Computed values

bare Ru(0001), H2 adsorbed, 1.01 nm² cell by r2SCAN+rVV10 (remark: the adsorbed molecule has a nearly broken bond) => μ_cell(after adsorption) − μ_cell(before adsorption), positive for the positive end outward 0.10 e Å, work function change ΔΦ on adsorption -0.19 eV, zero-point energy correction to the adsorption energy 0.07 eV, adsorption entropy ΔS_ads at 250 °C and 1 bar, harmonic approximation -109 J/(mol K)
amorphous Al₂O₃ surface bearing 7.2 OH groups per nm², B2H6 adsorbed, 1.11 nm² cell by r2SCAN+rVV10 (remark: includes a surface proton's move; one patch of a glass that a learned potential made; the slab has a lower form) => μ_cell(after adsorption) − μ_cell(before adsorption), positive for the positive end outward -0.09 e Å, zero-point energy correction to the adsorption energy 0.05 eV, adsorption entropy ΔS_ads at 250 °C and 1 bar, harmonic approximation -128 J/(mol K)
clean (110) facet of W, FC6H4NH2 adsorbed, 1.13 nm² cell by r2SCAN+rVV10 => μ_cell(after adsorption) − μ_cell(before adsorption), positive for the positive end outward 0.60 e Å, work function change ΔΦ on adsorption -0.97 eV, zero-point energy correction to the adsorption energy -0.07 eV, adsorption entropy ΔS_ads at 250 °C and 1 bar, harmonic approximation -220 J/(mol K)
bare TiN(100) slab, butanal adsorbed, 1.16 nm² cell by r2SCAN+rVV10 => μ_cell(after adsorption) − μ_cell(before adsorption), positive for the positive end outward -0.27 e Å, work function change ΔΦ on adsorption 0.41 eV, zero-point energy correction to the adsorption energy 0.02 eV, adsorption entropy ΔS_ads at 250 °C and 1 bar, harmonic approximation -199 J/(mol K)
amorphous Ta2O5 with 4.7 OH per nm², tetrakis(tert-butoxo)hafnium adsorbed, 1.27 nm² cell by r2SCAN+rVV10 (remark: crowded by its periodic images; one patch of a glass that a learned potential made; the slab has a lower form) => μ_cell(after adsorption) − μ_cell(before adsorption), positive for the positive end outward 0.03 e Å, zero-point energy correction to the adsorption energy 0.12 eV, adsorption entropy ΔS_ads at 250 °C and 1 bar, harmonic approximation -272 J/(mol K)
methyl-functionalized amorphous SiO₂ representing SiOCH (Si-CH₃ density 2.8 nm⁻², OH density 1.4 nm⁻²) after the surface reaction O-H* + MoCl₅ → O-MoCl₄* + HCl, H2 adsorbed, 1.45 nm² cell by r2SCAN+rVV10 (remark: one patch of a glass that a learned potential made; the reference surface relaxed to a lower form; the slab may have a lower form) => μ_cell(after adsorption) − μ_cell(before adsorption), positive for the positive end outward 0.00 e Å, zero-point energy correction to the adsorption energy 0.03 eV, adsorption entropy ΔS_ads at 250 °C and 1 bar, harmonic approximation -53 J/(mol K)
amorphous HfO₂ surface bearing 6.7 OH groups per nm², butylphosphonic acid adsorbed, 1.19 nm² cell by r2SCAN+rVV10 (remark: one patch of a glass that a learned potential made) => μ_cell(after adsorption) − μ_cell(before adsorption), positive for the positive end outward 0.18 e Å, zero-point energy correction to the adsorption energy 0.02 eV, adsorption entropy ΔS_ads at 250 °C and 1 bar, harmonic approximation -244 J/(mol K)
clean (110) facet of Cu, (dimethylamino)trimethylsilane adsorbed, 1.08 nm² cell by r2SCAN+rVV10 => μ_cell(after adsorption) − μ_cell(before adsorption), positive for the positive end outward 0.72 e Å, work function change ΔΦ on adsorption -1.24 eV, zero-point energy correction to the adsorption energy 0.00 eV, adsorption entropy ΔS_ads at 250 °C and 1 bar, harmonic approximation -191 J/(mol K)
clean (110) facet of Mo, bis(acetylacetonato)dioxomolybdenum adsorbed, 1.54 nm² cell by r2SCAN+rVV10 (remark: the adsorbed molecule has a nearly broken bond) => μ_cell(after adsorption) − μ_cell(before adsorption), positive for the positive end outward 0.99 e Å, work function change ΔΦ on adsorption -1.20 eV, zero-point energy correction to the adsorption energy -0.06 eV, adsorption entropy ΔS_ads at 250 °C and 1 bar, harmonic approximation -280 J/(mol K)
a-Si₃N₄ with 4.3 NH₂/nm² and 4.3 NH/nm², AsH3 adsorbed, 1.16 nm² cell by r2SCAN+rVV10 (remark: one patch of a glass that a learned potential made; the slab has a lower form) => μ_cell(after adsorption) − μ_cell(before adsorption), positive for the positive end outward -0.23 e Å, zero-point energy correction to the adsorption energy 0.05 eV, adsorption entropy ΔS_ads at 250 °C and 1 bar, harmonic approximation -129 J/(mol K)
monoclinic ZrO₂(1̄11), hydroxylated (4.5 bridging OH per nm²), Mo(C6H6)2 adsorbed, 1.33 nm² cell by r2SCAN+rVV10 => μ_cell(after adsorption) − μ_cell(before adsorption), positive for the positive end outward 0.24 e Å, zero-point energy correction to the adsorption energy 0.02 eV, adsorption entropy ΔS_ads at 250 °C and 1 bar, harmonic approximation -162 J/(mol K)
clean (0001) facet of Co, (cyclopentadienyl)trimethoxohafnium adsorbed, 0.84 nm² cell by r2SCAN+rVV10 (remark: crowded by its periodic images) => μ_cell(after adsorption) − μ_cell(before adsorption), positive for the positive end outward 0.68 e Å, work function change ΔΦ on adsorption -1.44 eV, zero-point energy correction to the adsorption energy 0.03 eV, adsorption entropy ΔS_ads at 250 °C and 1 bar, harmonic approximation -255 J/(mol K)